Li3TaS4 (space group Pmn21) by hybrid DFT (HSE06) -> calculated band-gap energy 3.91 eV
monoclinic MnH2P2O7 (space group C2/c) by r²SCAN+U -> calculated band-gap energy 4.72 eV
orthorhombic HgAuCs (space group Imm2) by r²SCAN+rVV10 -> calculated band-gap energy 0.00 eV
monoclinic V2Li7O2Br9 (space group C2/m) by r²SCAN+U+rVV10 -> calculated band-gap energy 1.28 eV
V2NiSb2 (space group P-6m2) by r²SCAN+rVV10 -> calculated band-gap energy 0.00 eV
rhombohedral FeMnLiF6 (space group R3) by hybrid DFT (HSE06) -> calculated band-gap energy 3.23 eV
monoclinic VTl2RbO4 (space group P21/m) by r²SCAN+rVV10 -> calculated band-gap energy 3.27 eV
Sr2MgP2 (space group P21/c) by r²SCAN+rVV10 -> calculated band-gap energy 1.86 eV
half-Heusler BiMgLi by hybrid DFT (HSE06) -> calculated band-gap energy 0.65 eV; vs measured: band gap 0.4 eV (antifluorite type)
rhombohedral VMnBr6 (space group R-3) by r²SCAN+U+rVV10 -> calculated band-gap energy 0.00 eV
monoclinic PtIBr (space group Cm) by hybrid DFT (HSE06) -> calculated band-gap energy 1.57 eV
monoclinic ReCrO4 (space group C2/m) by r²SCAN+U -> calculated band-gap energy 0.00 eV
CaY2HfO6 (space group R3) by hybrid DFT (HSE06) -> calculated band-gap energy 6.20 eV
orthorhombic Pd3Na2S4 (space group Immm) by hybrid DFT (HSE06) -> calculated band-gap energy 1.03 eV
orthorhombic YO2H2F (space group Pmmn) by hybrid DFT (HSE06) -> calculated band-gap energy 6.76 eV
rhombohedral ReSrN3 (space group R3m) by DFT (r2SCAN) -> calculated band-gap energy 0.83 eV
orthorhombic Sn3Pt5Sr4 (space group Amm2) by hybrid DFT (HSE06) -> calculated band-gap energy 0.00 eV
ThOF2 (space group I41/amd) by r²SCAN+rVV10 -> calculated band-gap energy 5.58 eV
NaLaSe2 (space group R-3m) by HSEsol -> calculated band-gap energy 2.77 eV
BaLa2O4 (space group Fd-3m), no spin by DFT (r2SCAN) -> calculated band-gap energy 3.95 eV
triclinic AuHo3O6 (space group P-1) by DFT (r2SCAN) (remark: 4f levels left out) -> calculated band-gap energy 2.26 eV
tetragonal AlLiS2 (space group I-42d) by DFT (r2SCAN) -> calculated band-gap energy 4.03 eV
tetragonal TaNa3S4 (space group P-421c) by r²SCANh -> calculated band-gap energy 3.19 eV
tetragonal Ir2Np2Si (space group I4/mmm) by DFT (r2SCAN) -> calculated band-gap energy 0.00 eV
cubic BiNaCs2I6 (space group Fm-3m) by hybrid DFT (HSE06) -> calculated band-gap energy 3.00 eV
tetragonal Pd2ScSi2 (space group I4/mmm) by DFT (r2SCAN) -> calculated band-gap energy 0.00 eV
tetragonal TaAuSr2O6 (space group I4/m) by r²SCANh -> calculated band-gap energy 1.81 eV
Cd2TeSe (space group R3m) by hybrid DFT (HSE06) -> calculated band-gap energy 1.06 eV
rhombohedral Ba3Ge2O4Te3 (space group R3m) by DD-r²SCANH with spin-orbit coupling -> calculated band-gap energy 2.91 eV; vs measured: band gap 2.08 eV (trigonal)
rhombohedral Mg2NCl (space group R3m) by hybrid DFT (HSE06) -> calculated band-gap energy 3.17 eV
monoclinic ZnMg2N2 (space group C2/c) by hybrid DFT (HSE06) -> calculated band-gap energy 2.14 eV
trigonal Bi2Ag3Cs3 (space group P-3m1) by hybrid DFT (HSE06) -> calculated band-gap energy 1.67 eV